Calculated properties

Crystal; Symmetry; Functional; Volume [Å³/atom]
Fe3CoPt3Ni5; Pmm2; DFT-r2SCAN; 12.3